DFT results

CCSD(T)//ωB97X-D3(BJ) run on electron-induced loss of a singly charged bromine cation from gas-phase TaOBr2 leaving neutral TaOBr and 2 free electrons (remark: not checked against measurements; a ground state's spin is unsure) finished: 0 K thermochemical limit for the reaction = 16.27 eV